First-principles data

Within r2SCAN+rVV10 with HSE06 band edges, a NbTe₂(201̄) [C2/m]/ZnS(100) [F4̄3m] stack (remark: this method failed a lab check: a barrier's change between two metals on one substrate) is found to have an electron injection barrier of 2.55 eV and a hole injection barrier of 0.85 eV.
Mo0.75W0.25Te2 on MoSeTe was studied in HSE06 with r2SCAN's spin-orbit shift, where its calculated bandgap of MoSeTe equals 1.592 eV and its calculated bandgap of Mo₀.₇₅W₀.₂₅Te₂ equals 1.328 eV.
Within HSE06 hybrid DFT, an AlSb(110) [F4̄3m]/CdSe(110) [F4̄3m] heterostructure, lattice match 2 (remark: this method missed its lab check) is found to have a valence band offset Ev(AlSb) − Ev(CdSe) of 1.23 eV and a conduction band offset Ec(AlSb) − Ec(CdSe) of 1.39 eV.
a BeSe(110) [F4̄3m]/CuGaS₂(110) [I4̄2d] heterostructure, lattice match 2 was studied in r2SCAN+rVV10 with HSE06 band edges (remark: this method missed its lab check), where its valence band offset Ev(BeSe) − Ev(CuGaS₂) equals -0.50 eV and its conduction band offset Ec(BeSe) − Ec(CuGaS₂) equals 0.65 eV.
Within r2SCAN meta-GGA, crystalline Ir₃Re/a-Al₂O₃, interfacial oxygen 7 nm⁻² (remark: a learned potential made the glass) is found to have a separated-electrode WF of 6.313 eV and a work of separation with slabs frozen at the interface geometry of 1.638 J/m^2.
Ta₂C deposited on Si(111) was studied in r2SCAN with HSE06 band edges (remark: this method failed its lab check), where its electron injection barrier equals 0.31 eV and its hole injection barrier equals 0.81 eV.
Within r2SCAN+rVV10 with HSE06 band edges, a SrMnO₃(100) [Pm3̄m]/BN(100) [F4̄3m] heterostructure is found to have a valence band offset Ev(SrMnO₃) − Ev(BN) of -0.17 eV and a conduction band offset Ec(SrMnO₃) − Ec(BN) of -4.01 eV.
Within r2SCAN+rVV10, LaAlO₃(011̄2) [R3̄c] with a CdO(100) [Fm3̄m] overlayer is found to have a d_min (film–substrate) of 2.13 Å.
a ZnS(110) [F4̄3m]/Ga₂AsP(100) [P4̄m2] [zincblende (110)] heterostructure, lattice match 3 was studied in r2SCAN+rVV10 (remark: this method missed its lab check), where its valence band offset Ev(ZnS) − Ev(Ga₂AsP) equals -1.24 eV and its conduction band offset Ec(ZnS) − Ec(Ga₂AsP) equals 0.08 eV.
I-4 Ni3P(110) on P63/mmc BN(0001) was studied in r2SCAN+rVV10 with HSE06 band edges (remark: this method failed a lab check: a barrier's change between two metals on one substrate), where its electron injection barrier equals 2.98 eV and its hole injection barrier equals 2.53 eV.
GaW/a-ZrO₂ was studied in r2SCAN meta-GGA (remark: a learned potential made the glass; this method failed a lab check: effective work function on HfO₂), where its effective gate work function φm,eff equals 4.022 eV.
Within r2SCAN+rVV10 with HSE06 band edges, Fm-3m LaS(100) on I41/a HfGeO4(001) (remark: this method failed a lab check: a barrier's change between two metals on one substrate) is found to have an electron injection barrier of 1.20 eV and a hole injection barrier of 5.04 eV.
Within r2SCAN+rVV10 with HSE06 band edges, a ZnF₂(110) [P4₂/mnm]/Ca₃GeO(001) [Imma] heterostructure is found to have a valence band offset Ev(ZnF₂) − Ev(Ca₃GeO) of -6.25 eV and a conduction band offset Ec(ZnF₂) − Ec(Ca₃GeO) of -0.71 eV.
Within r2SCAN+rVV10, InGaZnO₄(112̄0) [R3m] with a Mo₂C(010) [Pbcn] overlayer (remark: this method failed a lab check: work of separation) is found to have a work per unit area to separate the interface into two free surfaces of 2.49 J/m^2.
the La(111)/MnP-type PdSi(011) interface was studied in r2SCAN+rVV10 (remark: this method failed its lab check), where its reversible work per unit area to separate the interface into two free surfaces equals 3.11 J/m^2, its work of adhesion (capped at twice the metal surface energy) equals 1.70 J/m^2 and its wetting angle equals 0 °.
Within r2SCAN with HSE06 band edges, HfSi₂ deposited on Si(001), with interfacial As (remark: this method failed its lab check) is found to have an electron injection barrier of 0.21 eV and a hole injection barrier of 0.91 eV.